Crystal & Space group & System & Theory & Remark & Result & observed \\
\hline
K$_2$CsOBr & P4/mmm, tetragonal & - & r2SCAN & - & c$_{13}$ 6.34 GPa; c$_{33}$ 40.37 GPa; c$_{44}$ 6.81 GPa; Poisson's ratio (Voigt–Reuss–Hill average) 0.260; isotropic aggregate V$_P$ 3.343 km/s; transverse wave speed c$_T$ in a polycrystalline solid 1.905 km/s & - \\
In$_6$PSb$_5$ & C222, orthorhombic & - & r2SCAN & - & mean atomic volume 33.4 Å^3/atom & - \\
ordered Sn$_{0.4}$Ge$_{0.2}$Si$_{0.4}$ & R$\bar{3}$m, rhombohedral & biaxial ε$_∥$ = -0.8%, (0001) plane & mBEEF & - & electronic density of states near the Fermi level (within about 0.2 eV) 0.093 states/eV per atom & - \\
Fr$_2$NbSeI$_5$ & I4mm, tetragonal & with the lattice vectors of Fr$_2$NbSeBr$_5$ & r2SCAN & - & theoretical energy band gap 0.56 eV & - \\
Sr2CuInO3S & P4/nmm & +1.6% biaxial strain in the (001) plane & HSE06 & - & mean atomic volume 16.5 Å^3/atom & - \\
ZnIn$_2$SiP$_4$ & I$\bar{4}$2m, tetragonal & - & MACE-MPA-0+D3(BJ) (machine-learned potential) & - & lowest Γ-point phonon frequency excluding acoustic modes (imaginary reported as negative) 73.26 cm-1 & - \\
MgLaLuSiO6 & R3 & - & HISS & - & theoretical energy band gap 7.69 eV & - \\
ordered Cs$_{0.5}$K$_{0.5}$SbS$_{0.5}$Se$_{1.5}$ & P1, triclinic & biaxial ε$_∥$ = -1.5%, (001) plane & CAM-B3LYP & - & theoretical lowest direct band-gap energy E$_{dir}$ 4.864 eV & - \\
ScAsS$_2$ & P1, triclinic & - & PET-MAD-S 1.6 (machine-learned potential) & - & mean atomic volume 24.0 Å^3/atom & - \\
SrLa2TiO6 & R-3 & - & r²SCAN+rVV10 & doubtful & conduction-band effective mass 1.95 m₀ & - \\
SnSi$_5$C$_6$ & Pmm2, orthorhombic & - & PBEsol & - & mean atomic volume 11.1 Å^3/atom & - \\
Ag2PbSnCl6 & R3 & - & PBE0 & - & theoretical lowest direct band-gap energy E$_{dir}$ 4.849 eV; G$_{Hill}$ 3.06 GPa; Young's modulus (Voigt–Reuss–Hill average) 8.60 GPa; c$_{11}$ 24.71 GPa; c$_{12}$ 19.24 GPa; c$_{13}$ 10.37 GPa & - \\
ordered Ba$_{0.5}$Ca$_{0.5}$ & Cmmm, orthorhombic & - & LDA & - & electronic density of states near the Fermi level (within about 0.2 eV) 1.178 states/eV per atom; mean Fermi velocity ⟨v$_F$⟩ 3.311 10⁵ m/s & - \\
hexagonal diamond silicon & P6$_3$/mmc, hexagonal & -1% strain applied along the [0001] axis & r2SCAN & - & lowest Γ-point phonon frequency excluding acoustic modes (imaginary reported as negative) 105.5 cm-1; average lattice thermal conductivity at room temperature 129.0 W m⁻¹ K⁻¹; κ$_L$ perpendicular to c at room temperature 133.6 W m⁻¹ K⁻¹; lattice contribution to the c-axis thermal conductivity at room temperature 119.8 W m⁻¹ K⁻¹; average κ$_L$ at room temperature (isotopically pure) 136.7 W m⁻¹ K⁻¹ & unstrained Si (Fd-3m): thermal conductivity = 157 W/(m K) (intrinsic, pure), thermal conductivity = 150 W/(m K) (bulk); unstrained Si (diamond cubic, Fd-3m): thermal conductivity = 150 W/(m K) (300 K) \\
LaSeCl & F-43m & - & G0W0+BSE & doubtful & binding energy of the lowest Q = 0 exciton 0.685 eV; E$_X$ (lowest bright state) 3.666 eV; lowest photon energy hν with α ≥ 10 μm⁻¹ 3.524 eV; spectral reflectance at 589 nm 18.34 %; index of refraction n for 589 nm light 2.498 & - \\
SrMg$_2$As$_2$ & P$\bar{3}$m1, trigonal & with the lattice vectors of SrMg$_2$P$_2$ & HSE06 & - & theoretical lowest direct band-gap energy E$_{dir}$ 2.753 eV & - \\